With DFT (r2SCAN), we obtain for melilite-type distrontium magnesium disilicate (at 600 K) a κL ∥ a (within one 100 nm grain) of 1.8 W/m·K, an intragrain lattice thermal conductivity along b for a grain size of 100 nm of 1.8 W/m·K and a lattice thermal conductivity κL of an individual 100 nm crystallite along the c axis of 1.1 W/m·K.
With DFT (r2SCAN), we obtain for AlAsTe (space group Pca2_1) (at 300 K) a κL ∥ a (within one 100 nm grain) of 3.8 W/m·K, an intragrain lattice thermal conductivity along b for a grain size of 100 nm of 3.0 W/m·K and a lattice thermal conductivity κL of an individual 100 nm crystallite along the c axis of 4.1 W/m·K.
With DFT (r2SCAN), we obtain for BaCuF4 (space group Cmc2_1) (at 300 K) a κL ∥ a (within one 100 nm grain) of 1.1 W/m·K, an intragrain lattice thermal conductivity along b for a grain size of 100 nm of 0.86 W/m·K and a lattice thermal conductivity κL of an individual 100 nm crystallite along the c axis of 1.4 W/m·K.
Calculations on Sm3MnAlS7 (space group P63) (at 300 K) with DFT (r2SCAN) yield a κL ∥ a (within one 100 nm grain) of 1.1 W/m·K, an intragrain lattice thermal conductivity along b for a grain size of 100 nm of 1.1 W/m·K and a lattice thermal conductivity κL of an individual 100 nm crystallite along the c axis of 1.7 W/m·K.
Calculations on ferroelectric tin hypothiodiphosphate (at 300 K) with r2SCAN+rVV10 yield a κL ∥ a (within one 100 nm grain) of 0.62 W/m·K, an intragrain lattice thermal conductivity along b for a grain size of 100 nm of 0.52 W/m·K and a lattice thermal conductivity κL of an individual 100 nm crystallite along the c axis of 0.51 W/m·K.
With DFT (r2SCAN), we obtain for BiMgVO5 (space group P21/c) (at 600 K) a κL ∥ a (within one 100 nm grain) of 1.4 W/m·K, an intragrain lattice thermal conductivity along b for a grain size of 100 nm of 1.4 W/m·K and a lattice thermal conductivity κL of an individual 100 nm crystallite along the c axis of 1.5 W/m·K.
Calculations on KPrSiSe4 (space group P2_1) (at 600 K) with r2SCAN+rVV10 yield a κL ∥ a (within one 100 nm grain) of 0.48 W/m·K, an intragrain lattice thermal conductivity along b for a grain size of 100 nm of 0.46 W/m·K and a lattice thermal conductivity κL of an individual 100 nm crystallite along the c axis of 0.28 W/m·K.
Calculations on MnTi(BO3)2 (space group R-3) (at 600 K) with r2SCAN+U yield a κL ∥ a (within one 100 nm grain) of 4.6 W/m·K, an intragrain lattice thermal conductivity along b for a grain size of 100 nm of 4.6 W/m·K and a lattice thermal conductivity κL of an individual 100 nm crystallite along the c axis of 2.8 W/m·K.